Simulation summary

LaMgCoGe₂ (#119)
functional: DFT (r2SCAN)
volume: 19.8 Å³/atom